| crystal | system | functional | pre-kick F-Si surface-attachment bond length [Å] | initial Bader charge of the F recoil atom [e] |
|---|---|---|---|---|
| Si(100)-(2×1), with one H on each dimer atom, then modified (added HF: 2.5 per nm²) | recoil ejection of F from the surface, kick along the outward normal to the F atom, which has 1 F-Si bond to the surface and is outermost, 1.18 nm² cell at 0 K | r2SCAN meta-GGA | 1.59 | -0.84 |